mBJ gives SbAsSSeI2 (Pm) (1 + 1 superlattice) an orientationally averaged effective hole mass (harmonic average) of 1.167 m₀.
LAK gives rhombohedral ordered AgTa0.5Nb0.5O3 (R32) (superlattice with a 2 + 2 repeat) an orientationally averaged effective hole mass (harmonic average) of 1.799 m₀.
DFT-PBEsol gives cubic perovskite ZrBaO3 (remark: doubtful) an orientationally averaged effective hole mass (harmonic average) of 1.275 m₀.
DFT-PBE gives tetragonal BiCd2Ba2AsF2 (P4mm) (superlattice with a 1 + 1 repeat) an orientationally averaged effective hole mass (harmonic average) of 0.249 m₀, an arithmetic mean of the Voigt and Reuss shear moduli of 19.90 GPa, a Young's modulus (Voigt–Reuss–Hill average) of 50.99 GPa, a maximum phonon frequency at Γ (simulation cell) of 219.3 1/cm, an isotropic Poisson ratio (VRH) of 0.281 and a longitudinal acoustic velocity (polycrystalline average) of 3.147 km/s.
DFT-PBEsol gives wurtzite AlP an orientationally averaged effective hole mass (harmonic average) of 0.436 m₀.
r2SCAN+rVV10 predicts that monoclinic Sn3HfS8 (Cm) has an orientationally averaged effective hole mass (harmonic average) of 0.604 m₀.
PBE+D3(BJ) gives rhombohedral ordered MoTe0.5S0.5Se (R3m) (superlattice with a 1 + 1 repeat) an orientationally averaged effective hole mass (harmonic average) of 0.983 m₀, an arithmetic mean of the Voigt and Reuss shear moduli of 40.61 GPa, a Young's modulus (Voigt–Reuss–Hill average) of 98.06 GPa, a second-order elastic constant C11 of 184.0 GPa, a second-order elastic constant C12 of 41.84 GPa and a second-order elastic constant C13 of 17.96 GPa.
DFT-PBEsol gives tetragonal PbZrBa2O6 (P4/mmm) (superlattice with a 1 + 1 repeat) (remark: doubtful: the gap is so narrow that the bands may be inverted) an orientationally averaged effective hole mass (harmonic average) of 1.401 m₀.
DFT-PBE predicts that triclinic ordered HfSn0.5Si0.5O4 (P-1) (superlattice with a 1 + 1 repeat) has an orientationally averaged effective hole mass (harmonic average) of 2.103 m₀.
As measured, SnS (Pnma) has a hole mass of 0.95 m_e (orthorhombic, density-of-states). rev-vdW-DF2 predicts that orthorhombic SnS (Pnma) has an orientationally averaged effective hole mass (harmonic average) of 0.292 m₀.
DFT-PBEsol gives monoclinic GeCAs2O (Cc) an orientationally averaged effective hole mass (harmonic average) of 0.448 m₀.
r2SCAN+D3(BJ) predicts that In3GaTeSeS2 (P3m1) (3 + 3 superlattice) has an orientationally averaged effective hole mass (harmonic average) of 0.340 m₀.